When MgLa2CoC [P4/mmm, tetragonal] (under 2 GPa pressure) is calculated with DFT (r2SCAN), the ΔV/V_0 is -2.541 %.

When Na2HgMnCl6 [R3, rhombohedral] is calculated with DFT (r2SCAN), the net magnetic moment μ is 0.50 μ_B/atom.

When B2 AuY [Pm-3m, cubic] is calculated with DFT (r2SCAN) (remark: without LO-TO splitting), the highest-frequency Γ mode without LO–TO splitting is 101 cm⁻¹.

We ran DFT (r2SCAN) on Rb2VBr2I4 [I4/mmm, tetragonal] and found that its formation energy is -1.35 eV/atom.